{"compound": "baddeleyite (zirconium dioxide)", "system": "Y(Zr)-Nb(Zr) complex, charge +1, spin 1/2, about C1 symmetry, nucleus: Zr with 7 O at 2.07 to 2.19 Å, 2.19 Å from the atom with the most spin", "method": "DD-PBE0 on HSE06 geometries", "remark": "the isotropic part lacks core polarization", "⁹¹Zr dipolar hyperfine term T (A∥ = a_iso + 2T) [MHz]": 0.52}